crystal	space group	theory	remark	result	expt.
La3BiAs2	Immm, no. 71	vdW-DF-cx	-	DOS within ~0.2 eV of EF 0.137 states/eV per atom	-
VPtNi	P-6m2, no. 187	DFT (PBEsol)	-	DOS within ~0.2 eV of EF 0.709 states/eV per atom; average electron speed at the Fermi level 4.223 10⁵ m/s	-
NbSn2	I4/mcm, no. 140	r2SCAN meta-GGA	-	DOS within ~0.2 eV of EF 0.580 states/eV per atom; direction-averaged Drude plasma frequency 4.970 eV; basal-plane Drude plasma energy ħω_p 4.867 eV; Drude plasma energy ħω_p along the c axis 5.171 eV; ρ × λ (directional average) 12.35 10⁻¹⁶ Ω m²; ρλ figure of merit for basal-plane transport 12.52 10⁻¹⁶ Ω m²	-
Ga3Al2N3Sb2	R3m	HISS	doubtful	DOS within ~0.2 eV of EF 0.133 states/eV per atom	-
Li2CdSn	F-43m, no. 216	DFT (PBEsol)	-	DOS within ~0.2 eV of EF 0.106 states/eV per atom; direction-averaged Drude plasma frequency 1.830 eV; ρ × λ (directional average) 89.37 10⁻¹⁶ Ω m²	-
ordered W0.4Mo0.6N	P-6m2, no. 187	optB88-vdW	-	DOS within ~0.2 eV of EF 0.573 states/eV per atom	-
ordered W0.5Mo0.5Ru2Cu	Amm2, no. 38	DFT-LDA	-	DOS within ~0.2 eV of EF 0.955 states/eV per atom	-
LaCu2B2C	I4/mmm	r2SCAN meta-GGA	-	DOS within ~0.2 eV of EF 0.347 states/eV per atom; direction-averaged Drude plasma frequency 4.710 eV; basal-plane Drude plasma energy ħω_p 4.885 eV; Drude plasma energy ħω_p along the c axis 4.340 eV; ρ × λ (directional average) 14.34 10⁻¹⁶ Ω m²; ρλ figure of merit for basal-plane transport 13.37 10⁻¹⁶ Ω m²	-
Ag (silver)	Fm-3m, no. 225	DFT-LDA	-	DOS within ~0.2 eV of EF 0.255 states/eV per atom; average electron speed at the Fermi level 14.39 10⁵ m/s; direction-averaged Drude plasma frequency 9.368 eV; ρ × λ (directional average) 8.159 10⁻¹⁶ Ω m²	plasma energy = 9.2 eV (Drude fit with constant interband permittivity)
Ti3In3Al2	P-62m, no. 189	r2SCAN meta-GGA	-	DOS within ~0.2 eV of EF 0.800 states/eV per atom	-
IrSn2	Fm-3m	DFT (PBEsol)	-	DOS within ~0.2 eV of EF 0.441 states/eV per atom; average electron speed at the Fermi level 7.568 10⁵ m/s; direction-averaged Drude plasma frequency 5.962 eV; ρ × λ (directional average) 11.43 10⁻¹⁶ Ω m²	-
Zr2VGa3	R-3m	r2SCAN meta-GGA	-	DOS within ~0.2 eV of EF 0.625 states/eV per atom; spin polarization P close to the Fermi level -0.63 %; max. atomic spin moment ms 1.290 Bohr magnetons	-